Calculated properties

Y3Sc2InN6 (space group P2/m), Mg substituting for Sc, 1 in 4 by r2SCAN -> a-axis lattice constant 5.805 Å, b 3.361 Å, c-axis lattice parameter 8.212 Å, avg. dopant–NN distance (6 neighbors) 2.404 Å, relative change in mean atomic volume -0.061 %
rhombohedral Pb4SeTe3 (space group R-3m), neutral vacancy on the selenium sublattice, 32-atom simulation cell by LDA -> average outward displacement of the defect's nearest neighbors -0.082 Å, maximum atomic displacement in the host lattice 0.097 Å
SrPdPtAs2 (space group P4/nmm) by PBEsol -> a-axis lattice constant 4.418 Å, c-axis lattice parameter 10.01 Å, ρ_calc 9.161 g cm⁻³, mean nearest-neighbor separation 2.673 Å, minimum atomic pair distance r_min 2.473 Å
HfTiMoN3 (space group Pm) by r2SCAN -> formation energy per atom -1.46 eV atom⁻¹
trigonal ZrHfS3Se (space group P3m1), chlorine replacing selenium, 1/4 substitution by PBE+D3(BJ) -> substitution energy E_sub -0.82 eV
monoclinic Pt2SSe3 (space group Pm), indium replacing platinum (next to 2 S and 4 Se), doped with 25% indium by r2SCAN+rVV10 -> density of states within about 0.4 eV of the Fermi energy 0.239 states/eV per atom
TiSi (space group Cmmm), (010) surface, 6.2 Å film by PBEsol -> surface energy per unit area 1.34 J/m2
monoclinic Sn3GeSi2N8 (space group Pm) by PBEsol -> a-axis lattice constant 8.100 Å, b 3.170 Å, c-axis lattice parameter 8.328 Å
rock-salt HfN (space group Fm-3m) by PBE+SOC -> density of states within about 0.4 eV of the Fermi energy 0.305 states/eV per atom
Pd2Si (space group I4/mmm), neutral Pd vacancy, under +1.5% of biaxial strain in the (001) plane, 24-atom cell by PBEsol -> density of states within about 0.4 eV of the Fermi energy 0.432 states/eV per atom
orthorhombic BaBiO2Cl(100) (space group Cmcm), film thickness 5.8 Å by LDA -> CBM depth below vacuum 3.96 eV
monoclinic Pb5Se3Te2(110) (space group C2/m), film thickness 8.3 Å by HSE06@PBE -> ionization energy 5.00 eV
InGaO3 (space group P1), Al substituting for Ga (4-fold site), 1 in 6 by PBEsol (remark: doubtful: it includes the strain energy of another functional's geometry) -> substitution energy E_sub -2.54 eV
monoclinic Ga6Sb4AsP (space group Cm) by PET-MAD-S 1.6 (machine-learned potential) -> compression modulus 55 GPa
orthorhombic SnGeO4 (space group Cmmm), neutral germanium-on-tin antisite defect, 24-atom simulation cell by rSCAN -> calculated largest energy gap near the Fermi level 1.291 eV, calculated occupied-unoccupied gap 1.291 eV
trigonal WMo3S4Te4 (space group P3m1), rhenium replacing molybdenum (site 1 of 3), 1/9 substitution by HSE06 (remark: doubtful: the step to a band edge, which was taken from another method's bands, may not hold here) -> calculated occupied-unoccupied gap 0.000 eV
tetragonal In2PAs (space group I-42d), neutral phosphorus-on-arsenic antisite defect, vs. pure elements, 32 atoms/cell by PBE (remark: doubtful: it includes the strain energy of another functional's geometry) -> E_f -0.06 eV
Al2B2P3N (space group Fmm2) by r2SCAN+D3(BJ) -> average electron effective mass 0.36 m₀
SnGeSe4 (space group P2/m), sheet, 2 layers by revPBE+D3(BJ) (remark: doubtful: the gap is so narrow that the bands may be crossed or inverted) -> calculated smallest direct gap 0.364 eV
triclinic TiTaSi4 (space group P-1), nickel replacing silicon (next to 4 Si, 3 Ta and 1 Ti), 1/24 substitution by r2SCAN -> density of states within about 0.4 eV of the Fermi energy 0.303 states/eV per atom
orthorhombic CrO3 (chromium(VI) oxide) (space group Ama2), neutral vacancy on the oxygen sublattice (site 1 of 3), 32-atom simulation cell by LDA -> total magnetization of the cell 2 Bohr magnetons, largest local magnetic moment (spin contribution) 1.140 Bohr magnetons
alpha-quartz germanium oxide (space group P3221), neutral fluorine at an interstitial site, 27-atom simulation cell by PBEsol -> total magnetization of the cell 1 Bohr magnetons, largest local magnetic moment (spin contribution) 0.365 Bohr magnetons
LaYGa2O6 (space group R32) by PBE -> volume 11.8 Å³ per atom
monoclinic PtMo3Te4Se4 (space group Pm) by vdW-DF (remark: doubtful: it includes the strain energy of another functional's geometry) -> formation energy per atom -0.19 eV atom⁻¹